Formula; Space group; System; Theory; Remark; Result; experiment
LiAgAl2Se4; I-4, no. 82; neutral point defect Ag_Al (site 1 of 2), cell size N_atoms = 32; DFT-r2SCAN; -; "mean outward relaxation of the nearest neighbours around the defect 0.183 Å; largest atomic shift in the host crystal 0.190 Å"; -
LaRu2SiAs(100) surface; I4mm, no. 107; 6.3 Å thin film; PBEsol+DMFT; -; "long-time d-shell moment in the paramagnet (maximum over sites) 0.168 μ_B; largest equal-time local magnetic moment of any d shell 1.473 μ_B; mass enhancement factor 1.137"; -
Cr2TeO6; -; (001) film, about 9 Å thick; HSE12s; -; E_vac − E_CBM 5.6 eV; -
Sc6Cu5Zn; Cmmm; W substituting for Sc (next to 7 Cu, 6 Sc and 1 Zn), 1 in 18; WC; doubtful: it includes the strain energy of another functional's geometry; energy of substitution 2.1 eV; -
MgZrRhIn; F-43m, no. 216; point defect Sc_Zr, 1 of 16 replaced; DFT-HSE06; -; "computed largest Eg near the Fermi energy 0.660 eV; computed energy gap between occupied and unoccupied states 0.000 eV"; -
Bi2CuO4; P4/ncc; Cl substituting for O, 1 in 16; DFT-HSE06; "not the ground state; doubtful"; computed largest Eg near the Fermi energy 1.174 eV; undoped Bi2CuO4 (P4/ncc): band gap 1.48 eV
La3Au2As4; -; slab model of the (010) surface, film thickness ~8 Å, plane indexed on the ordered lattice, P replacing the outermost As atoms; DFT-HSE06; doubtful: this k-mesh is coarse for a metal; WF 3.8 eV; -
CrHfCN; P3m1, no. 156; neutral point defect V_Hf (next to 3 C and 3 N), cell size N_atoms = 48; DFT-r2SCAN; -; highest spin magnetic moment among all atomic sites 2.499 μ_B; -
SrAg9Zn3; C2/m, no. 12; neutral point defect V_Zn (10-fold site), cell size N_atoms = 26; r²SCAN+D4; -; density of states N(E) averaged over approximately EF ± 0.4 eV 0.314 states/eV per atom; -
TaNb6In; Pm-3, no. 200; point defect Ge_In, 1 of 4 replaced; DFT-PBEsol; -; density of states N(E) averaged over approximately EF ± 0.4 eV 0.903 states/eV per atom; -
Y3SbO7; Cmcm; Ge substituting for Sb, 1 in 4; MACE-MPA-0 (machine-learned potential); -; energy of substitution 0.1 eV; -
Ni2SeTe2(001) surface; P-1, no. 2; 5.0 Å thin film; DFT-PBEsol; -; density of states N(E) averaged over approximately EF ± 0.2 eV 0.924 states/eV per atom; -
HgZn3Se2Te2; P3m1, no. 156; point defect Bi_Se (next to 4 Zn), 1 of 8 replaced; DFT-HSE06; doubtful: it includes the strain energy of another functional's geometry; energy of substitution 2.7 eV; -
ZrTiSi(100) surface; P4/nmm, no. 129; 9.4 Å thin film; WC; doubtful: it includes the strain energy of another functional's geometry; surface energy γ 2.5 J/m^2; -
NiSiP2; P-4m2, no. 115; neutral point defect P_Ni, cell size N_atoms = 32; r²SCAN+rVV10; -; density of states N(E) averaged over approximately EF ± 0.4 eV 0.323 states/eV per atom; -
CsHO(100) surface; Pnma, no. 62; 4.4 Å thin film; DFT-r2SCAN; -; E_vac − E_CBM 0.4 eV; -